Simulation summary

* KAcO2 in I41/amd: r²SCAN heat of formation -2.74 eV per atom
* HfMoAl in Cmcm: r2SCAN, at 300 K with vibrations equilibrium volume at 300 K (r2SCAN + phonons) 17.67 Å³ per atom
* NaLiS in P4/nmm: HSE magnetic moment 0.00 μB per atom
* Ca4Ru6ZnGe6 in Im-3m: the learned potential PET-MAD, at its own relaxed structure and not DFT's V_0 (MLIP-relaxed structure) 17.90 Å³ per atom, formation energy from a machine learning potential at its own optimized geometries -0.317 eV per atom, ΔE_MLIP vs. competing phases (all phases MLIP-relaxed) 232 meV/atom
* PtTl2Bi2 in P4bm: r2SCAN+rVV10 magnetic moment 0.00 μB per atom
* BaPd2Al2 in I4/mmm: GGA-PBEsol heat of formation -0.66 eV per atom
* ordered Cs0.5Rb0.5F in Fm-3m: r2SCAN+rVV10, harmonic lowest optical phonon frequency ω_opt(Γ) in r2SCAN (< 0 if imaginary) 103 cm⁻¹, r2SCAN frequency of the highest-lying Γ phonon before the LO-TO correction 177 cm⁻¹, lowest cell-doubling phonon frequency (r2SCAN, negative if imaginary) -7 cm⁻¹, ω_max (r2SCAN) 257 cm⁻¹
* SrMg4P in Cmcm: r²SCAN solar-weighted absorptance of a planar surface 34 %, plasmonic quality factor −ε_1/ε_2 at 532 nm 0.76, reflectivity R(λ = 532 nm) 65 %, visible light transmittance of a film 10 nm thick 22 %, polarised reflectance contrast ΔR at 532 nm 16 points, median-to-maximum ratio of the plasma frequencies along the three principal axes 0.97